Compound & Symmetry & Theory & Result \\
\hline
CuHg$_{2}$InSe$_{4}$ & No. 8 & r2SCAN+rVV10 & bulk modulus 54 GPa \\
Rb$_{3}$La$_{2}$CeO$_{6}$ & No. 12 & DFT-HSE06 & calculated band gap 2.43 eV \\
Cs$_{2}$CuCmCl$_{6}$ & No. 225 & DFT-HSE06 & calculated least direct gap 4.28 eV; calculated band gap with spin-orbit coupling 4.09 eV \\
Sb2TeS2 & R-3m & DFT-HSE06 & calculated least direct gap 1.27 eV; calculated band gap with spin-orbit coupling 1.09 eV; calculated least direct gap with spin-orbit coupling 1.15 eV \\